First-principles data

## P2ScTa (P4/mmm)
rev-vdW-DF2 results
volume: 16.8 Å³/atom